At the DFT (PBEsol) level, Ca2CoPtN [P4/mmm] shows a bulk modulus of 98 GPa.
At the HISS level, AlB2AsPSb [Cm] shows a bulk modulus of 112 GPa.
According to DFT (r2SCAN), NbNi2Si2 [I4/mmm] has a bulk modulus of 209 GPa.
At the DFT (PBEsol) level, ZrNi6Al [P4/mmm] shows a bulk modulus of 198 GPa.
At the DFT (PBEsol) level, ordered Sr0.75Ca0.25S [Pm-3m] shows a bulk modulus of 55 GPa.
According to DFT (PBEsol), Ra2SO [Imm2] has a bulk modulus of 43 GPa.
According to DFT (r2SCAN), LuScTa2O8 [P2] has a bulk modulus of 171 GPa.
At the DFT (PBEsol) level, AgCuMgSiSe4 [I-4] shows a bulk modulus of 62 GPa.
According to DFT (PBEsol), Sc3Ir3Rh3Al2Ga [Imm2] has a bulk modulus of 197 GPa.
According to BLYP, Ba2ZrTiSe6 [Fm-3m] has a bulk modulus of 53 GPa.
At the DFT (PBEsol) level, PbCd5Se6 [C2/m] shows a bulk modulus of 67 GPa.
At the DFT (PBEsol) level, Rh2In3Sn [Fmm2] shows a bulk modulus of 111 GPa.
At the AM05 level, HfRe [Pm-3m] shows a bulk modulus of 224 GPa.
According to DFT (PBEsol), Ba2Ga2Al2Se7S [Cm] has a bulk modulus of 31 GPa.
At the vdW-DF-cx level, Sr2ZnAs2 [P3m1] shows a bulk modulus of 40 GPa.
According to PET-OMAD-S (machine-learned potential), Mg3Ca [Fm-3m] has a bulk modulus of 30 GPa.
According to DFT (PBEsol), TiCoCuIn [F-43m] has a bulk modulus of 159 GPa.
At the DFT (PBEsol) level, Mg2Be3S4Se [Imm2] shows a bulk modulus of 75 GPa.
According to PET-MAD-S 1.6 (machine-learned potential), NaGaS2 [I-42d] has a bulk modulus of 36 GPa.
According to MACE-MPA-0 (machine-learned potential), PtNi3Si2 [P4mm] has a bulk modulus of 190 GPa.
According to rVV10, Zr5S2Se6Te2 [P3m1] has a bulk modulus of 34 GPa.
At the DFT (PBEsol) level, Y2CoPdC [P4/mmm] shows a bulk modulus of 127 GPa.
According to hybrid DFT (HSE06), MgNiTh2N4 [Pmm2] has a bulk modulus of 116 GPa.
At the DFT (PBEsol) level, Sr2Si3GeO10 [P-1] shows a bulk modulus of 126 GPa.